Calculated properties

Calculations on La$_{2}$Sc$_{2}$Sb$_{3}$Te (01$\bar{1}$8) in #166 with r²SCAN yield a surface energy per unit area of 0.49 J m⁻².
With r²SCAN+rVV10, we obtain for a (0001) slab of thallium calcium sulfide (Tl$_{2}$CaS$_{2}$) in #166 a surface energy per unit area of 0.16 J m⁻².
Calculations on Cs$_{2}$NdIO$_{6}$ (110) in #225 with r²SCAN+rVV10 yield a surface energy per unit area of 1.05 J m⁻².
With r²SCAN, we obtain for a (121) slab of tantalum nickel ruthenium boride (TaNiRuB$_{2}$) in #44 (spin polarisation off) a surface energy per unit area of 2.95 J m⁻².
Calculations on the (110) surface of NiHg in Pm-3m (no spin) with r²SCAN yield a surface energy per unit area of 1.01 J m⁻².
With r²SCAN, we obtain for the (10-11) surface of ZrRu2 in P63/mmc a surface energy per unit area of 2.50 J m⁻².
With r²SCAN, we obtain for a (10$\bar{1}$2) slab of Mg$_{2}$IrSn intermetallic in #194 a surface energy per unit area of 1.18 J m⁻².
With r²SCAN, we obtain for a (10$\bar{2}$) slab of SrPt$_{3}$Ga$_{6}$ intermetallic in #11 a surface energy per unit area of 0.85 J m⁻².